Calculated properties

## intermetallic Ca8Ga2Al in C2/m, #12
r2SCAN+rVV10 results
modulus of rigidity (G): 19 GPa
E-modulus: 47 GPa

## La16Mo7O44(SeO4) in Cm, #8
HSE results
theoretical Eg (with SOC): 4.96 eV
density: 5.38 g cm⁻³
ΔE vs. competing phases: 61 meV atom⁻¹

## gadolinium silver telluride GdAg3Te3 in R-3, #148
HSE results
theoretical bandgap: 1.78 eV

## intermetallic Th5Rh2 in C2/c, #15, (201) slab
r²SCAN results
vacuum work function: 3.24 eV